Simulation summary

Task: estimate the result of a mean-field microkinetic model on rev-vdW-DF2 (worse than guessing on published processes) for RuAl thermal ALD (Ru(acac)3/purge/Al(CH3)3/purge) on the Al-terminated (100) surface of RuAl (doses: 10 Pa for 2 s then 100 Pa for 10 s, with 5 s purges, acac: acetylacetonate) (remark: this model missed its lab check; the model has no sink for the precursor's carbon, so any that stays limits growth; saturation is unsure, as dense layers rebuild the surface; the cycles deposit an excess of the co-reactant's metal, with solid Al2O3 favoured; the co-reactant alone keeps depositing its own metal).
Answer: net number of Ru atoms deposited per unit area per cycle at 400 °C 0.00 atoms/nm²